{"compound": "PdSO3", "space_group": "P21/m, monoclinic", "method": "r²SCAN + SOC", "spin-splitting energy ΔE (VB) [meV]": 0.00, "VB spin-splitting coefficient α [eV Å]": 0.00, "conduction-band spin splitting Δc [meV]": 0.00, "conduction band spin splitting parameter αc [eV Å]": 0.00}
{"compound": "CdPuO4(OH)2", "space_group": "P1, triclinic", "method": "r²SCAN + SOC", "spin-splitting energy ΔE (VB) [meV]": 69, "VB spin-splitting coefficient α [eV Å]": 0.21, "conduction-band spin splitting Δc [meV]": 37}
{"compound": "LiAg2PSe4", "space_group": "I-4, tetragonal", "method": "r²SCAN + SOC", "spin-splitting energy ΔE (VB) [meV]": 31, "conduction-band spin splitting Δc [meV]": 0.00}
{"compound": "Li2MoSiN4", "space_group": "I-4", "method": "r²SCAN + SOC", "spin-splitting energy ΔE (VB) [meV]": 43, "conduction-band spin splitting Δc [meV]": 0.00}
{"compound": "BaSrV4N8", "space_group": "P-31m, trigonal", "method": "r²SCAN + SOC", "spin-splitting energy ΔE (VB) [meV]": 0.00, "VB spin-splitting coefficient α [eV Å]": 0.00, "conduction-band spin splitting Δc [meV]": 0.00, "conduction band spin splitting parameter αc [eV Å]": 0.00}
{"compound": "Sr2B5O9(OH)", "space_group": "P21/c, monoclinic", "method": "r²SCAN + SOC", "spin-splitting energy ΔE (VB) [meV]": 0.00, "VB spin-splitting coefficient α [eV Å]": 0.00, "conduction-band spin splitting Δc [meV]": 0.00, "conduction band spin splitting parameter αc [eV Å]": 0.00}
{"compound": "CeHg3Se2F6", "space_group": "C2/m, monoclinic", "method": "r²SCAN + SOC", "spin-splitting energy ΔE (VB) [meV]": 0.00, "VB spin-splitting coefficient α [eV Å]": 0.00, "conduction-band spin splitting Δc [meV]": 0.00, "conduction band spin splitting parameter αc [eV Å]": 0.00}
{"compound": "C12H12ClNO2S3", "space_group": "P-1, triclinic", "method": "r²SCAN + SOC", "spin-splitting energy ΔE (VB) [meV]": 0.00, "VB spin-splitting coefficient α [eV Å]": 0.00, "conduction-band spin splitting Δc [meV]": 0.00, "conduction band spin splitting parameter αc [eV Å]": 0.00}
{"compound": "KVO2(HPO4)", "space_group": "Pbca", "method": "r²SCAN + SOC", "spin-splitting energy ΔE (VB) [meV]": 0.00, "VB spin-splitting coefficient α [eV Å]": 0.00, "conduction-band spin splitting Δc [meV]": 0.00, "conduction band spin splitting parameter αc [eV Å]": 0.00}
{"compound": "CsRbBr2", "space_group": "P4/mmm", "method": "r²SCAN + SOC", "spin-splitting energy ΔE (VB) [meV]": 0.00, "VB spin-splitting coefficient α [eV Å]": 0.00, "conduction-band spin splitting Δc [meV]": 0.00, "conduction band spin splitting parameter αc [eV Å]": 0.00}
{"compound": "NaTaS3", "space_group": "C2/c, monoclinic", "method": "r²SCAN + SOC", "spin-splitting energy ΔE (VB) [meV]": 0.00, "VB spin-splitting coefficient α [eV Å]": 0.00, "conduction-band spin splitting Δc [meV]": 0.00, "conduction band spin splitting parameter αc [eV Å]": 0.00}
{"compound": "FeS2", "space_group": "C2/m, monoclinic", "method": "r²SCAN + SOC", "spin-splitting energy ΔE (VB) [meV]": 0.00, "VB spin-splitting coefficient α [eV Å]": 0.00, "conduction-band spin splitting Δc [meV]": 0.00, "conduction band spin splitting parameter αc [eV Å]": 0.00}
{"compound": "RaAc2PtO5", "space_group": "P4/mbm", "method": "r²SCAN + SOC", "spin-splitting energy ΔE (VB) [meV]": 0.00, "VB spin-splitting coefficient α [eV Å]": 0.00, "conduction-band spin splitting Δc [meV]": 0.00, "conduction band spin splitting parameter αc [eV Å]": 0.00}
{"compound": "FrInP2S7", "space_group": "C2, monoclinic", "method": "r²SCAN + SOC", "spin-splitting energy ΔE (VB) [meV]": 1, "VB spin-splitting coefficient α [eV Å]": 0.05, "conduction-band spin splitting Δc [meV]": 4}
{"compound": "BSF", "space_group": "P21/m, monoclinic", "method": "r²SCAN + SOC", "spin-splitting energy ΔE (VB) [meV]": 0.00, "VB spin-splitting coefficient α [eV Å]": 0.00, "conduction-band spin splitting Δc [meV]": 0.00, "conduction band spin splitting parameter αc [eV Å]": 0.00}
{"compound": "Rb2CuBrF6", "space_group": "I4/mmm, tetragonal", "method": "r²SCAN + SOC", "spin-splitting energy ΔE (VB) [meV]": 0.00, "VB spin-splitting coefficient α [eV Å]": 0.00, "conduction-band spin splitting Δc [meV]": 0.00, "conduction band spin splitting parameter αc [eV Å]": 0.00}